DFT results

| crystal | space group | functional | volume [Å³/atom] |
|---|---|---|---|
| Li2SiTeSe2 | Cmc21 | HSE06+D3 | 23.3 |
| Sc2Ta3Hg2C4 | R-3m | r²SCAN | 14.2 |
| orthorhombic YTaC2 | Pnma, no. 62 | r²SCAN | 13.9 |
| Hf3CuC2 | P63/mmc | r²SCAN | 14.4 |
| monoclinic Lu3NbO7 | Cm, no. 8 | r²SCAN | 12.4 |
| orthorhombic BeAl2SnN4 | Pmn21, no. 31 | r²SCAN | 10.7 |
| tetragonal Sc7In2N7 | I4/mmm, no. 139 | GGA-PBEsol | 13.1 |
| monoclinic Cs10Si4Te2Se | Cm, no. 8 | r2SCAN+rVV10 | 44.6 |
| orthorhombic ReN2H | Pmn21, no. 31 | r2SCAN+rVV10 | 9.0 |
| monoclinic Hg2SO3F4 | P21/c, no. 14 | HSE06+D3 | 13.9 |
| tetragonal BaTi12Tc10Bi2 | P4/mmm, no. 123 | r²SCAN | 17.7 |
| tetragonal KLiPt3Zn2Ga3 | P4/nmm, no. 129 | r2SCAN+rVV10 | 17.9 |